First-principles data

crystal & space group & case & method & remark & result \\
\hline
perovskite (PbTiO3)_8 containing 1 substitutional Zr at Ti positions & - & SG P4mm, σij = 0 & r2SCAN+rVV10 & not checked against measurements; functionals give different forms of the perovskite cell & calculated bandgap 2.06 eV \\
SiH3Cl adsorbed on the Br-precovered Si-terminated C54-TiSi2(111) surface (8.8 Br/nm²) & - & surface cell area 1.36 nm² & rev-vdW-DF2 & this method missed its lab check on clean surfaces; the surface itself rearranges; the layer rearranges into a lower form than its reference; a pose with a barely broken bond is lower; an adsorbed state may be short-lived; the search may have missed a lower arrangement of the layer; may include a further rebuilding of the surface; the layer is metastable & shift in adsorption energy vs. the clean surface (positive if weaker) -0.03 eV \\
zinc-blende GaAs & F-43m & Ga on As's site next to Si on As's site, charge 0, spin 1/2, about C1 symmetry & HSE06 & sensitive to the k-mesh & total spin population on the As atoms 0.41 electrons; total spin population on the Ga atoms 0.58 electrons; total spin population on the Si atoms 0.01 electrons \\
HfO2/SiO2 gate stack on Si(001) & - & Si dangling bond (backed by two Si and one O) (charge +1; 1.0 Å into the Si from the Si/SiO2 interface at the channel's upper face; nearest its centre are Si at 0.0 Å, O at 1.6 Å and Si at 2.3 Å) in a stack & PBEsol on HSE06 geometries & atoms' shifts narrowly missed their lab check; one small model of the interface & defect-induced Si 2p BE shift in the initial-state approximation (one atom, 4.0 Å from the defect center) 0.27 eV \\
reaction Al(N(CH3)2)(Me-amd)* → Al(N(CH3)2)* + Me-amd* on Al-terminated Ni2Al3(10-11) & - & Me-amd: N,N'-dimethylacetamidinate & harmonic transition-state theory on rev-vdW-DF2 & this method missed its lab check on barriers & log10 of the rate constant of the forward reaction in s⁻¹ at 200 °C 5.5; log10 of the rate constant of the forward reaction in s⁻¹ at 300 °C 7.0; log10 of the rate constant of the forward reaction in s⁻¹ at 400 °C 8.0; log10 kb (s⁻¹ per site, unit coverages) at 300 °C 5.1 \\
Co & Fm-3m & Cu-O pair (Cu on Co's site and interstitial O), 108-site supercell, 3.05 Å apart, sharing 3 host neighbours, O beside 6 Co & r²SCAN & - & magnetic moment on the Cu atom 0.03 Bohr magnetons; magnetic moment on the O atom 0.18 Bohr magnetons \\
extra Ca atom in borosilicate glass with four B to 15 Si & - & Fermi level in the centre of the gap & HSE06 on r2SCAN geometries & not checked against measurements; the glass is a bond-switching model & lowest-energy charge state 2 e \\
GeTe & No. 160 & polar rhombohedral structure, in biaxial tension in (10-10), equal strains in the plane, free along its normal & RPBE & - & average in-plane true stress at 0.8% biaxial strain 0.37 GPa; average in-plane true stress at 2% biaxial strain 0.83 GPa; average in-plane true stress at 4% biaxial strain 1.46 GPa \\
solid Sc(C5H4SiMe3)3 (C5H4SiMe3 has SMILES C[Si](C)(C)c1cc[cH-]c1) & - & molecular crystal, space group Pbca, 8 formula units per primitive cell, hypothetical packing copied from the Lu analogue & PBE0-D4//rev-vdW-DF2 & the same calculation in rev-vdW-DF2 missed its lab check on differences between like compounds & E_sub (no ZPE or thermal corrections) 127.7 kJ mol⁻¹; sublimation enthalpy at 298 K from the static energy with a −2RT correction 122.7 kJ mol⁻¹; D4 dispersion correction to the static sublimation energy 155.8 kJ mol⁻¹ \\
YAG (Y3Al5O12) & No. 230 & substitutional copper impurity at the aluminum site, at the 16a Wyckoff position with 6 O nearest neighbours, average distance 1.92 Å & r2SCAN with HSE06 band edges & this method missed its lab check & lowest charge state that is stable -2 e \\
a-InGaZnO (In:Ga:Zn = 4:1:1) & - & Ga atom (bonded to 5 O; 3.15 Å from the defect) at an O vacancy with one H 2.9 Å away (charge -1; as H on metal; the missing O was bonded to 3 In and 1 Zn; the metals nearest to the vacant site are In at 1.9 Å, In at 2.1 Å, Zn at 2.2 Å, In at 2.2 Å and In at 3.6 Å) & r²SCAN & such values missed their lab check; a learned potential made the glass; it may ionize in a larger cell; metals trap two of the electrons, and in HSE06 such forms are almost never as stable as charge +1 & ⁷¹Ga quadrupole coupling C_Q (eQV_zz/h) -17.9 MHz; electric field gradient asymmetry parameter 0.88 \\
amorphous In-Ga mixed oxide with a molar In-to-Ga ratio of 1:5 & - & In atom (bonded to 6 O at 2.07 to 2.42 Å), defect-free, melt-quenched sample 6 & r2SCAN with semicore states & such values missed their lab check, which had only other elements; a learned potential made the glass & quadrupole coupling constant C_Q of ¹¹⁵In 294 MHz \\